Computed values

La₈P₃NS₃ (space group R3̄m, rhombohedral)
functional: HSE06 hybrid DFT
remark: doubtful: it includes the strain energy of another functional's geometry
formation energy: -1.85 eV per atom

Ca6VS4O4 (space group I4/mmm)
functional: r2SCAN meta-GGA
remark: doubtful: it includes the strain energy of another functional's geometry
formation energy: -2.37 eV per atom

La₆AlCrO₂ (space group Fm3̄m, cubic)
functional: MS0
formation energy: -1.20 eV per atom

Ba₆Ni₂S₇O (space group C2, monoclinic)
functional: DFT (PBEsol)
formation energy: -1.67 eV per atom

InAl₄BP₆ (space group Cm, monoclinic)
functional: LAK
remark: doubtful: it includes the strain energy of another functional's geometry
formation energy: -0.48 eV per atom

CaGa₂Sn (space group Pnma, orthorhombic)
functional: r2SCAN meta-GGA
formation energy: -0.39 eV per atom

Cu2SnTe3 (space group Imm2)
functional: PET-OMat-S (machine-learned potential)
formation energy: -0.15 eV per atom
experiment: Cu2SnTe3 (phase not stated): formation enthalpy = -118.7 kJ/mol (298 K, EMF)

Cs₃RbPb₄Br₁₂ (space group Im3̄m, cubic)
functional: SCAN
remark: doubtful: it includes the strain energy of another functional's geometry
formation energy: -1.54 eV per atom

Fr₂NiH₂F₂ (space group Fmmm, orthorhombic)
functional: r2SCAN meta-GGA
formation energy: -1.33 eV per atom

Mo₃IrPt₂ (space group P2/m, monoclinic)
functional: DFT-LDA
remark: doubtful: it includes the strain energy of another functional's geometry
formation energy: -0.37 eV per atom

CoNi5Al9 (space group R3)
functional: PET-OMat-S (machine-learned potential)
formation energy: -0.59 eV per atom

Zr₂IrZn (space group P2₁/m, monoclinic)
functional: MACE-MPA-0 (machine-learned potential)
formation energy: -0.61 eV per atom

Hf₄P₅ (space group I4/m, tetragonal)
functional: DFT (PBEsol)
formation energy: -1.12 eV per atom

Mg₂Y₃Sc (space group P4/mmm, tetragonal)
functional: MACE-MPA-0 (machine-learned potential)
formation energy: -0.05 eV per atom

Sr₂Pb₄Te₃Se₃ (space group C2/m, monoclinic)
functional: DFT (PBEsol)
formation energy: -0.90 eV per atom

CdSiO₃ (space group R3̄, rhombohedral)
functional: HSE06 hybrid DFT
formation energy: -2.10 eV per atom
experiment: CdSiO3 (phase not stated): formation enthalpy = -1189 kJ/mol, or -2.465 eV/atom (298 K)

Pd5Se (space group C2/m)
functional: DFT (PBEsol)
formation energy: -0.11 eV per atom

Nb4BSi (space group P4/mcc)
functional: r2SCAN meta-GGA
formation energy: -0.61 eV per atom

Hf₂Ti₃Ge₄ (space group P2₁/c, monoclinic)
functional: DFT (PBEsol)
formation energy: -0.85 eV per atom

ZnCd₂Hg₂Se₂Te₃ (space group Cm, monoclinic)
functional: AM05
remark: doubtful: it includes the strain energy of another functional's geometry
formation energy: -0.32 eV per atom

Fe₃AlInSi₃ (space group P1̄, triclinic)
functional: SevenNet-0 (machine-learned potential)
formation energy: -0.36 eV per atom

AgAl₄InSe₈ (space group P4̄2m, tetragonal)
functional: PET-OMAD-S+D3(BJ) (machine-learned potential)
formation energy: -0.62 eV per atom

Ni₄In₂Sn₅Bi (space group P4̄2m, tetragonal)
functional: PET-OMat-S (machine-learned potential)
formation energy: -0.14 eV per atom

Ag6Cu3AlIn2 (space group C2/m)
functional: HSE06 hybrid DFT
remark: doubtful: it includes the strain energy of another functional's geometry
formation energy: -0.02 eV per atom

CaIn₂As₂O₇ (space group R32, rhombohedral)
functional: MACE-MPA-0 (machine-learned potential)
formation energy: -1.74 eV per atom

IrPtSn₄ (space group P4/mmm, tetragonal)
functional: DFT (PBEsol)
formation energy: -0.42 eV per atom

TaNbW6 (space group Imm2)
functional: r2SCAN+SOC
remark: doubtful: it includes the strain energy of another functional's geometry
formation energy: -0.07 eV per atom

ilmenite-type SnTiO3 (space group R-3)
functional: MACE-MPA-0 (machine-learned potential)
remark: doubtful: it includes the strain energy of another functional's geometry
formation energy: -2.50 eV per atom

CaSb (space group P6₃/mmc, hexagonal)
functional: MACE-MPA-0 (machine-learned potential)
formation energy: -0.94 eV per atom

Mo₂SiGe₃ (space group Cm, monoclinic)
functional: r2SCAN+D3(BJ)
remark: doubtful: it includes the strain energy of another functional's geometry
formation energy: -0.22 eV per atom

Nb₃VMo₂Si₂ (space group Pmm2, orthorhombic)
functional: PET-OMat-S (machine-learned potential)
formation energy: -0.36 eV per atom

Na3Ba3PBi2 (space group P-62m)
functional: DFT (PBEsol)
formation energy: -0.78 eV per atom